First-principles data

crystal & system & functional & remark & IAO atomic charge of aluminum in the electronic ground state [e] \\
\hline
orthorhombic Hf0.5Zr0.5O2(100) on amorphous SiO2 & added Al atom (bonded to 4 O at 1.74 to 1.85 Å; 1.3 Å into the orthorhombic Hf0.5Zr0.5O2 from the interface) at an O vacancy with 2 Al in place of Hf and Zr beside it (charge 0; 1.1 Å into the orthorhombic Hf0.5Zr0.5O2 from the interface) in a stack & HSE & one small model of the interface; the alloy is an ordered stand-in & 1.27 \\